Simulation summary

PBE+D3(BJ) run on NbWS4 (P-6m2), neutral Nb vacancy, 24-atom cell finished: average outward displacement of the defect's nearest neighbors = 0.028 angstrom, largest displacement magnitude among host-lattice atoms = 0.060 angstrom
LDA run on luzonite-type In0.75Ga0.25As (P-43m, #215), neutral missing indium atom, supercell size: 32 atoms finished: average outward displacement of the defect's nearest neighbors = -0.389 angstrom, largest displacement magnitude among host-lattice atoms = 0.404 angstrom
GGA-PBE run on rhombohedral Hf2Ti2P3 (R3, #146), neutral missing hafnium atom (next to 6 P and 3 Ti), supercell size: 28 atoms finished: average outward displacement of the defect's nearest neighbors = -0.043 angstrom, largest displacement magnitude among host-lattice atoms = 0.097 angstrom
PBE+D3(BJ) run on trigonal WSSe (P3m1, #156), neutral missing sulfur atom (site 2 of 4), supercell size: 36 atoms finished: average outward displacement of the defect's nearest neighbors = -0.043 angstrom, largest displacement magnitude among host-lattice atoms = 0.044 angstrom
r²SCAN run on trigonal BaSi2 (P-3m1, #164), neutral missing silicon atom, supercell size: 54 atoms finished: average outward displacement of the defect's nearest neighbors = -0.167 angstrom, largest displacement magnitude among host-lattice atoms = 0.282 angstrom
GGA-PBEsol run on orthorhombic ordered Sc0.75In0.25N (Cmmm, #65), neutral missing nitrogen atom (next to 1 In and 5 Sc), supercell size: 32 atoms finished: average outward displacement of the defect's nearest neighbors = 0.045 angstrom, largest displacement magnitude among host-lattice atoms = 0.224 angstrom
GGA-PBE run on hexagonal InScS3 (P63/mmc, #194), neutral missing sulfur atom (4-fold site), supercell size: 30 atoms finished: average outward displacement of the defect's nearest neighbors = 0.430 angstrom, largest displacement magnitude among host-lattice atoms = 0.435 angstrom
GGA-PBE run on rhombohedral HfZr3CN3 (R3m, #160), neutral missing zirconium atom (site 2 of 3), supercell size: 32 atoms finished: average outward displacement of the defect's nearest neighbors = 0.093 angstrom, largest displacement magnitude among host-lattice atoms = 0.114 angstrom
GGA-PBEsol run on tetragonal Fe12Pt3Pd (I4/mmm, #139), neutral missing iron atom (next to 8 Fe and 4 Pt), supercell size: 32 atoms finished: average outward displacement of the defect's nearest neighbors = -0.041 angstrom, largest displacement magnitude among host-lattice atoms = 0.100 angstrom
r²SCAN run on MgScGaO4 (Imma), neutral Ga vacancy, 28-atom cell finished: average outward displacement of the defect's nearest neighbors = 0.279 angstrom, largest displacement magnitude among host-lattice atoms = 0.316 angstrom
r²SCAN run on TlPbI3 (Cmcm), neutral I vacancy (site 2 of 2), 30-atom cell finished: average outward displacement of the defect's nearest neighbors = -0.112 angstrom, largest displacement magnitude among host-lattice atoms = 0.364 angstrom
GGA-PBEsol run on tetragonal ordered Hf0.75Ti0.25O2 (I-42m, #121), neutral titanium-on-hafnium antisite (8-fold site), supercell size: 24 atoms finished: average outward displacement of the defect's nearest neighbors = -0.050 angstrom, largest displacement magnitude among host-lattice atoms = 0.071 angstrom
GGA-PBE run on trigonal ordered Sn0.5Ge0.25Si0.25 (P3m1, #156), neutral germanium-on-silicon antisite, supercell size: 36 atoms finished: average outward displacement of the defect's nearest neighbors = 0.059 angstrom, largest displacement magnitude among host-lattice atoms = 0.064 angstrom
GGA-PBE run on hexagonal InScO3 (P63/mmc, #194), neutral indium-on-scandium antisite, supercell size: 30 atoms finished: average outward displacement of the defect's nearest neighbors = 0.047 angstrom, largest displacement magnitude among host-lattice atoms = 0.061 angstrom
GGA-PBEsol run on orthorhombic Ga3PAsSb (Imm2, #44), neutral missing gallium atom (next to 2 As and 2 P), supercell size: 30 atoms finished: average outward displacement of the defect's nearest neighbors = -0.212 angstrom, largest displacement magnitude among host-lattice atoms = 0.324 angstrom
LDA run on monoclinic TaNbC (P2/m, #10), neutral missing niobium atom, supercell size: 24 atoms finished: average outward displacement of the defect's nearest neighbors = 0.061 angstrom, largest displacement magnitude among host-lattice atoms = 0.085 angstrom
GGA-PBEsol run on hexagonal ScCu2N2Cl (P-6m2, #187), neutral missing nitrogen atom, supercell size: 24 atoms finished: average outward displacement of the defect's nearest neighbors = 0.235 angstrom, largest displacement magnitude among host-lattice atoms = 0.873 angstrom
r²SCAN run on MoAlB MAB phase (Cmcm), neutral Mo vacancy, 30-atom cell (remark: doubtful: the result may have an error that comes from the set-up or the analysis) finished: average outward displacement of the defect's nearest neighbors = -0.041 angstrom
GGA-PBEsol run on ZrTi3O8 (C222), neutral Ti vacancy (site 2 of 2), 36-atom cell finished: average outward displacement of the defect's nearest neighbors = 0.229 angstrom, largest displacement magnitude among host-lattice atoms = 0.592 angstrom
GGA-PBE run on hexagonal TiAs (P63/mmc, #194), neutral missing arsenic atom (site 2 of 2), supercell size: 32 atoms finished: average outward displacement of the defect's nearest neighbors = 0.118 angstrom, largest displacement magnitude among host-lattice atoms = 0.132 angstrom
GGA-PBE run on cubic spinel CdIn2O4, neutral missing indium atom, supercell size: 28 atoms finished: average outward displacement of the defect's nearest neighbors = 0.248 angstrom, largest displacement magnitude among host-lattice atoms = 0.269 angstrom
r²SCAN run on tetragonal ordered Sn0.5Si0.5O2 (P-421m, #113), neutral tin-on-silicon antisite, supercell size: 24 atoms finished: average outward displacement of the defect's nearest neighbors = 0.173 angstrom, largest displacement magnitude among host-lattice atoms = 0.220 angstrom
GGA-PBEsol run on tetragonal perovskite BaTiO3, neutral missing barium atom, supercell size: 30 atoms finished: average outward displacement of the defect's nearest neighbors = 0.041 angstrom, largest displacement magnitude among host-lattice atoms = 0.089 angstrom
GGA-PBE run on B2 ZrRu (Pm-3m, #221), neutral missing ruthenium atom, supercell size: 32 atoms finished: average outward displacement of the defect's nearest neighbors = -0.048 angstrom, largest displacement magnitude among host-lattice atoms = 0.048 angstrom
GGA-PBE run on trigonal Ta2N (P-31m, #162), neutral missing tantalum atom, supercell size: 27 atoms finished: average outward displacement of the defect's nearest neighbors = 0.039 angstrom, largest displacement magnitude among host-lattice atoms = 0.149 angstrom
PBE+D3(BJ) run on trigonal ordered NbSe1.5Te0.5 (P3m1, #156), neutral tellurium-on-selenium antisite (site 1 of 3), (0001)-oriented, in-plane biaxial strain of +1%, supercell size 24 atoms finished: average outward displacement of the defect's nearest neighbors = 0.116 angstrom, largest displacement magnitude among host-lattice atoms = 0.126 angstrom
GGA-PBEsol run on ZrCo2 (Fd-3m), neutral Zr vacancy, 24-atom cell finished: average outward displacement of the defect's nearest neighbors = -0.057 angstrom, largest displacement magnitude among host-lattice atoms = 0.440 angstrom
r²SCAN run on trigonal NbWMo (P3m1, #156), neutral molybdenum-on-niobium antisite, supercell size: 27 atoms finished: average outward displacement of the defect's nearest neighbors = -0.020 angstrom, largest displacement magnitude among host-lattice atoms = 0.027 angstrom
GGA-PBEsol run on rhombohedral ordered Ga0.5Al0.5P (R3m, #160), neutral missing phosphorus atom (next to 3 Ga and 1 P), supercell size: 28 atoms finished: average outward displacement of the defect's nearest neighbors = -0.128 angstrom, largest displacement magnitude among host-lattice atoms = 0.491 angstrom
r²SCAN run on monoclinic Sc2InAlN4 (P2/m, #10), neutral aluminum-on-scandium antisite (site 2 of 2), supercell size: 32 atoms finished: average outward displacement of the defect's nearest neighbors = -0.088 angstrom, largest displacement magnitude among host-lattice atoms = 0.101 angstrom
GGA-PBE run on KCuNb2O6 (R32), neutral O vacancy (3-fold site), 40-atom cell finished: average outward displacement of the defect's nearest neighbors = -0.232 angstrom, largest displacement magnitude among host-lattice atoms = 0.832 angstrom
GGA-PBEsol run on trigonal ordered Si0.125Ge0.875 (P3m1, #156), neutral germanium-on-silicon antisite, supercell size: 72 atoms finished: average outward displacement of the defect's nearest neighbors = 0.041 angstrom, largest displacement magnitude among host-lattice atoms = 0.045 angstrom